Simulation summary

formula & system & functional & length of the new W-H bond in the product [Å] \\
\hline
hydroxylated (101) surface of α-cristobalite SiO2, 4.9 OH nm⁻², all single silanols & reaction O-WF5* + BH3 → O-WHF4* + BH2F (ligand swap with a co-reactant; following O-H* + WF6 → O-WF5* + HF; the grafted W is bonded to one O of the surface), surface supercell of 1.63 nm² & r²SCAN+rVV10 & 1.68 \\